First-principles data

| formula | theory | remark | reaction enthalpy at 298 K [eV] |
|---|---|---|---|
| RuO4/CH3CH(CH3)OH process for Ru, RuO4(g) + 4 CH3CH(CH3)OH(g) → Ru(s) + 4 CH3C(CH3)O(g) + 4 H2O(g) | CCSD(T) with measured sublimation enthalpies | - | -5.51 |
| the reaction MoCp(CO)2(NO)(g) + 3 NH3(g) → Mo(s) + 4 HCN(g) + 3 CO(g) + 5 H2(g) | CCSD(T) with measured sublimation enthalpies | - | 5.57 |
| reaction RhF6(g) + 3/2 SiH4(g) → Rh(s) + 3/2 SiF4(g) + 3 H2(g), per Rh atom deposited | ωB97M-V with measured sublimation enthalpies | this method missed its lab check | -18.61 |
| reaction Ir(C2H4)2Cp(g) + 49/2 H2O2(g) → Ir(s) + 9 CO2(g) + 31 H2O(g) | ωB97M(2) with measured sublimation enthalpies | the same calculation in ωB97M-V missed its lab check | -81.73 |